Calculated properties

r2SCAN-D4/SMD//B3LYP-D4 with no outer waters and a literature proton hydration energy gives the aqueous-phase conversion of [Co(HSO₄)(H₂O)₅]⁺ to [Co(SO₄)(H₂O)₅] with release of H⁺ (ligand, in any protonation state: sulfate) (remark: the same calculation in ωB97M-V/SMD missed its lab check; the method's mean absolute error on like measurements is 4.0 log units) a pKa at 25 °C of -2.5.

PBEsol gives Mn migration by the vacancy mechanism in Rh (space group Fm-3m) (path: the lowest for long-range travel, on Rh's site, paired with a vacancy of Rh) a migration barrier of 1.79 eV.

transition-state theory on r2SCAN+rVV10 predicts that the reaction C4H9S* → C4H8 + S* + H* at a full inhibitor layer of butanethiol (bound by BuSH + OH* → C4H9S* + H2O; 3.3 per nm²) on amorphous HfO2 with 6.7 OH per nm² (1.19 nm² cell) (remark: this method missed its lab check on layers' densities and losses; one patch of a glass that a learned potential made; with estimated vibrations) has a log10 of the prefactor of the forward reaction in s⁻¹ (250 °C) of 12.7 and a log10 of the rate constant of the forward reaction in s⁻¹ (250 °C) of -6.1.

HSE06+rVV10 on r2SCAN+rVV10 geometries predicts that one Ag atom on free-standing pristine monolayer 1H-WSe2 (where it lands, in a periodic sheet of 81 atoms) has a highest filled level relative to the vacuum (on the atom's side) of -4.31 eV and a lowest empty level relative to the vacuum (on the atom's side) of -3.59 eV.

r2SCAN+rVV10 gives triethylaluminium adsorbed on a full inhibitor layer of butanethiol (bound by BuSH → C4H9S* + ½ H2; 5.9 per nm²) on Mo(110) (clean surface) (simulation cell cross-section 1.54 nm²) (remark: not checked against measurements) a molecular adsorption energy (negative if bound) of -0.56 eV.

one-shot HSE06 on r2SCAN+rVV10 orbitals and geometries predicts that a free-standing (011) film of 8 cation layers cut from non-polar orthorhombic (Pbcn) ZrO2 (indexed on a 5.0 × 5.6 × 5.2 Å cell, bare) (remark: not checked against measurements) has an energy of the crystal that it was cut from relative to the bulk monoclinic (P21/c) phase of 108.6 meV per cation.

r2SCAN on HSE06 geometries gives an aluminum vacancy defect paired with a hydrogen interstitial in w-AlN (charge +1, spin 3/2, about Cs symmetry, nucleus: H with 1 N at 1.02 Å, part of the defect, 2.61 Å from the atom with the most spin) (remark: a state with opposed spins is lower; the ground state is unsure) an isotropic ¹H hyperfine coupling a of 0.58 MHz, an axial ¹H hyperfine coupling b (A∥ = a + 2b) of 2.05 MHz and a net spin on the atom (in its Voronoi cell) of 0.043 electrons.

LAK on r2SCAN geometries predicts that a Ga atom (neighbours O at 1.78, 1.80 and 1.81 Å; nearest metal In at 2.99 Å; 1.8 Å from the defect) at an O vacancy (charge +1; the missing O was bonded to 1 In and 2 Ga; nearest metals Ga at 1.8 Å, Ga at 1.8 Å, In at 2.3 Å, Zn at 3.1 Å and Ga at 3.4 Å) in a-InGaZnO (In:Ga:Zn = 1:1:2) (remark: a learned potential made the glass; this form is never the stable one in HSE06) has a net s spin on the atom (in its PAW sphere) of 0.022 electrons, a net p spin on the atom (in its PAW sphere) of 0.051 electrons and a net d spin on the atom (in its PAW sphere) of 0.016 electrons.

HSE06 + transition-state theory with r2SCAN prefactors gives interstitial hydrogen in amorphous indium gallium oxide (In:Ga = 1:5) (180-atom supercell, sample 1) (remark: a learned potential made the glass; the activation energy is too high, to judge by measurements) a log10 of the defect's diffusivity in cm²/s (at 100 °C, Fermi level at the conduction band minimum, with trapping at charge -1) of -20.4, a log10 of the defect's diffusivity in cm²/s (at 200 °C, Fermi level at the conduction band minimum, with trapping at charge -1) of -16.4, a log10 of the defect's diffusivity in cm²/s (at 300 °C, Fermi level at the conduction band minimum, with trapping at charge -1) of -13.7 and a log10 of the defect's diffusivity in cm²/s (at 400 °C, Fermi level at the conduction band minimum, with trapping at charge -1) of -11.9.

RPBE//rev-vdW-DF2 predicts that AlHBr₂* on Al-terminated Al₃Ta(110) (remark: the same calculation in rev-vdW-DF2 missed its lab check on binding energies) has a harmonic free energy of adsorption at 10 Pa (200 °C) of -0.26 eV, a harmonic free energy of adsorption at 10 Pa (300 °C) of 0.01 eV and a harmonic free energy of adsorption at 10 Pa (400 °C) of 0.27 eV.

r2SCAN with semicore states predicts that a Zn atom (bonded to 4 O at 1.95 to 2.05 Å) in a-InGaZnO (In:Ga:Zn = 5:1:3) (no defects, quench #1) (remark: such values missed their lab check; a learned potential made the glass) has a quadrupole coupling C_Q of ⁶⁷Zn of 17.9 MHz.

r²SCAN gives a nickel antisite on the silicon site in nickel silicide (NiSi₂) (space group Fm3̄m, no. 225) (remark: the real crystal may never be dilute in its defects) a relaxation volume (192-site supercell) of -7.9 Å³, a distance from the defect atom to the nearest Ni atom of 2.50 Å and a Bader charge of the Ni defect atom of -0.10 e.